1. Ga3PtSr(100) surface [Cmcm], d_slab = 9.4 Å: r²SCAN+SOC (remark: doubtful: it includes the strain energy of another functional's geometry) E_surf 1.19 J m-2
2. Ti4C3S [P63/mmc], F_C (site 2 of 2), x_F = 16.7%: r²SCAN+rVV10 average DOS within approximately ±0.4 eV of the Fermi level 0.414 states/eV per atom
3. beta-dicobalt diphosphate, Bi_Co, 1/6 substitution: GGA-PBEsol energy of substitution -1.00 eV
4. In2Cs2As2S, slab model of the (110) surface, ca. 12 Å thick, in the ordered crystal's own setting, outermost Cs sites occupied by Tl: HSE12 conduction band minimum below the vacuum level 3.09 eV
5. AlGa2Mg3, slab model of the (010) surface, ~7 Å slab cut parallel to the {001} planes of the tetragonal parent structure: HSE06 hybrid DFT calculated energy gap 0.00 eV
6. InAg2Se2S(010) surface [Cc], d_slab = 12.5 Å: r²SCAN+D3(BJ)-ATM (remark: doubtful: it includes the strain energy of another functional's geometry) E_surf 0.51 J m-2
7. ZrAgIn2 [P4/mmm]: DFT-LDA calculated energy gap 0.00 eV
8. Cs4O5At [I4], F_O (site 2 of 2), 1/15 substitution: r²SCAN+D3(BJ)-ATM average DOS within approximately ±0.4 eV of the Fermi level 0.198 states/eV per atom
9. nickel tungsten oxide (NiWO4) [P2/c], Pb_Ni, 1/4 substitution: PBEsol+U (remark: not the ground state) net spin magnetic moment per cell 6 μ_B, maximum local spin moment 1.790 μ_B
10. IrV9(100) surface [C2/m], d_slab = 12.0 Å: r2SCAN meta-GGA average DOS within approximately ±0.2 eV of the Fermi level 1.248 states/eV per atom
11. RuTa2Sc(010) surface [Immm], d_slab = 9.0 Å: r2SCAN meta-GGA mean distance to the closest neighbouring atom 2.669 Å, film thickness t from the outermost nuclear positions 6.805 Å, shortest interatomic distance 2.590 Å
12. Cu2GeO3 [Cc], (010) surface, 5.3 Å film: HSE06 hybrid DFT conduction band minimum below the vacuum level 4.18 eV